| Crystal | Space group | Method | Wavelength at the reflectance minimum [nm] | Reflectivity at the bottom of the spectral dip [%] |
|---|---|---|---|---|
| tetragonal MgCu₄ | I4/m | r2SCAN meta-GGA | 420 | 40 |
| tetragonal Ba₂Zn₄Al₃Sn | P4̄m2 | r2SCAN meta-GGA | 530 | 52 |